Calculated properties

We ran r2SCAN meta-GGA on an O atom (bonded to 1 In and 2 Ga; 3.79 Å from the defect) at interstitial H (charge +1; as a hydroxyl; nearest metals Ga at 2.4 Å, Ga at 2.6 Å, Ga at 2.8 Å, In at 3.1 Å and Zn at 3.1 Å) in amorphous phase of In-Ga-Zn-O with 2:1:1 cation stoichiometry (remark: such values missed their lab check; a learned potential made the glass) and found that its C_Q(¹⁷O) is 6.03 MHz and its electric field gradient asymmetry parameter is 0.39. When vanadium on the gallium site in monoclinic gallia (charge 0, spin 1, on the Ga site with 6 O at a mean 2.00 Å, about Cs symmetry, nucleus: Ga with 4 O at 1.83 to 1.86 Å, 3.33 Å from the atom with the most spin, mean of 2 alike) is calculated with DD-PBE0 on HSE06 geometries, the C_Q(⁶⁹Ga) is 14.9 MHz and the local spin population from Voronoi analysis is 0.003 electrons. We ran PW6B95-D3(BJ)//ωB97X-D3(BJ) on the reactant complex of the gas-phase ligand exchange TaH3Cp2 + AlCl3 → TaH2Cp2Cl + AlHCl2 (multiplicity = 1) (remark: not checked against measurements) and found that its ΔH(298 K) relative to separated reactants is -139.8 kJ mol⁻¹. When a single Si atom adsorbed on Rh(111) is calculated with DFT (PBEsol) (remark: not checked against measurements), the E_ad, free-atom reference (negative for exothermic adsorption) is -6.226 eV. We ran HSE06 hybrid DFT on the calcium-sulfur pair (Ca_Hf–S_O) in monoclinic hafnium dioxide (space group P21/c) (charge +1, spin 1/2, on the O site with 3 Hf at a mean 2.08 Å, about C1 symmetry, nucleus: S with 1 O at 1.64 Å, 2 Hf at 2.50 to 2.60 Å and 1 Ca at 2.68 Å, part of the defect and with the most spin) (remark: this charge is never the stable one; the sign means little, as η is near 1) and found that its ³³S nuclear quadrupole coupling constant is -48.3 MHz and its asymmetry parameter η is 0.91. We ran ωB97M-V/SMD//B3LYP-D4 on the aqueous cleavage of the Si-As bond of SiH2(OH)-AsH2 (a cluster model of arsenic-doped silicon) by acid hydrolysis with H3O⁺ (3 added explicit waters, c(etchant) = 1 mol/L, along the associative path) (remark: this method missed its lab check; probably too high, as the hydronium must stay beside the bond) and found that its gas-phase electronic energy component of the Gibbs free energy of activation at 25 °C is 4.2 kJ mol⁻¹, its continuum solvation term of the activation Gibbs energy ΔG‡ at 25 °C is 28.4 kJ mol⁻¹, its ΔZPE‡ at 25 °C is -0.3 kJ mol⁻¹, its thermal enthalpy contribution to the Gibbs free energy of activation at 25 °C is -3.7 kJ mol⁻¹ and its entropy correction (-TΔS) to the Gibbs activation energy at 25 °C is 59.3 kJ mol⁻¹. We ran r²SCAN+rVV10//rev-vdW-DF2 on RuCl2(CO)3(ads) → RuCl(CO)3(ads) + Cl(ads) on Ru(0001) at a B precoverage of 23.6 nm⁻² (1.02 nm² surface supercell) (remark: the same calculation in rev-vdW-DF2 missed its lab check on clean surfaces' barriers; the layer has a lower arrangement that the search missed; the saddle has no imaginary mode on a rigid slab; the search may have missed a lower arrangement of the layer; further bonds break past the saddle) and found that its saddle-point energy with respect to the gaseous reactant is -2.41 eV and its TS energy shift, covered minus clean surface, gas-referenced is 2.95 eV. When W on Ti's site in tetragonal SrTiO3 (space group I4/mcm) (charge +1, spin 1/2, about C1 symmetry, nucleus: Ti with 6 O at 1.88 to 2.03 Å, 3.95 Å from the atom with the most spin) is calculated with HSE06 hybrid DFT (remark: some of the distortion may be the host's own), the local spin population from Voronoi analysis is 0.061 electrons, the p contribution to the site's PAW-sphere spin magnetisation is 0.001 electrons and the atomic d spin population ρ_d (PAW sphere) is 0.060 electrons. When an O atom (bonded to 1 In, 1 Ga and 2 Zn; 2.90 Å from the defect) at interstitial H (charge -1; as H on metal; nearest metals In at 1.8 Å, Ga at 2.2 Å, Zn at 2.6 Å, Zn at 2.7 Å and Ga at 2.9 Å) in amorphous phase of In-Ga-Zn-O with 5:1:6 cation stoichiometry is calculated with LAK on r²SCAN geometries (remark: such values missed their lab check; a learned potential made the glass; usually not the lowest form at this charge), the C_Q(¹⁷O) is -1.75 MHz. When the Cu_Si–H complex near the Si(001)/SiO2 interface (z = 3.6 Å into Si, with z = 0 at interface 1) is calculated with r2SCAN meta-GGA (remark: one site in one model; shallow levels aren't counted), the thermodynamically stable charge state with the Fermi level at the Si valence band maximum is 0.00 e and the stable charge state at the Si CBM is -1 e. We ran RPBE//rev-vdW-DF2 on NO* on Si-terminated NiSi2(111) precovered with 15.6 Si*/nm² (1.15 nm² surface supercell) (remark: the same calculation in rev-vdW-DF2 missed its lab check on clean surfaces; the surface itself rearranges) and found that its binding energy to the surface (negative if bound) is -0.82 eV and its adsorption energy difference from the bare surface (positive if weaker) is 0.13 eV. When iron on the boron site (Fe_B) in c-boron monoarsenide (most stable configuration of each charge state) is calculated with DD-r²SCAN (remark: not checked against measurements), the algebraically smallest eigenvalue of P_ij, the elastic dipole tensor, in the -1 charge state with E_F at the valence-band edge (positive if the crystal expands) is 12.6 eV, the intermediate principal value of the elastic dipole tensor (positive = expansive) for charge state -1, Fermi level at the VBM is 12.6 eV and the largest principal elastic dipole component, q = -1, Fermi level referenced to and set at the VBM (positive sign for lattice dilation) is 15.1 eV. When layered hexagonal GaN alloyed with In (16.7% of the cation sublattice), flat layers imposed (on a wurtzite-phase (0001) template at -2% epitaxial strain, single quasirandom Ga40In8N48 supercell) is calculated with DFT (PBEsol) (remark: not checked against measurements), the ΔE relative to the wurtzite film is 610.6 meV per formula unit. We ran DD-PBE0 on r²SCAN geometries on an excess Tl atom dissolved in fluorosilicate glass (SiOF) at 7% F (+1 charge state, Fermi level at the middle of the gap, averaged over supercells using the most stable site in each) (remark: not checked against measurements; the glass is a bond-switching model) and found that its incorporation energy relative to an isolated Tl atom is -2.68 eV. When Ca on Al's site in wurtzite AlN (space group P63mc) (charge +1, spin 1, about Cs symmetry, nucleus: N with 4 Al at 1.86 to 1.91 Å, 2.8 Å from the atom with the most spin, mean of 2 alike) is calculated with r²SCAN on HSE06 geometries (remark: in a test radical the isotropic part was over 25% off the all-electron value), the isotropic ¹⁴N hfcc is 2.62 MHz and the ¹⁴N anisotropic hyperfine constant b (A∥ = a + 2b) is 1.89 MHz. When the calcium-vacancy pair (Ca_Y–Vac_O) in bixbyite yttrium(III) oxide (most stable configuration of each charge state) is calculated with HSE06 hybrid DFT (remark: not checked against measurements), the change in defect formation energy at -1.5% volumetric strain under hydrostatic deformation, charge state -1, Fermi level at the VBM is 59 meV, the change in defect formation energy at +1.5% volumetric strain under hydrostatic deformation, charge state -1, Fermi level at the VBM is -67 meV, the ΔE_f at -2% biaxial strain in the (001) plane, lowest-energy defect orientation, q = -1, E_F = E_VBM is 13 meV, the ΔE_f at +2% biaxial strain in the (001) plane, lowest-energy defect orientation, q = -1, E_F = E_VBM is -184 meV, the change in defect formation energy at -1% strain under uniaxial stress along [110] for charge state -1, most favorable orientation, Fermi level at the VBM is -3 meV and the change in defect formation energy at +1% strain under uniaxial stress along [110] for charge state -1, most favorable orientation, Fermi level at the VBM is -44 meV.